1. orthorhombic Cs3KH3Br (Pmmm): DFT-PBEsol G_VRH 6.94 GPa, Hill-averaged Young's modulus 17.38 GPa, maximum zone-centre vibrational frequency of the computational cell 666.7 cm-1, VRH Poisson's ratio 0.252, polycrystalline P-wave velocity 2.593 km/s, transverse acoustic velocity vT in polycrystalline form 1.493 km/s
2. tetragonal MgCdZn2O4 (I-42m): DFT-PBEsol (remark: doubtful) mean electronic dielectric constant ε∞ 5.009, n∞ (orientational average) 2.238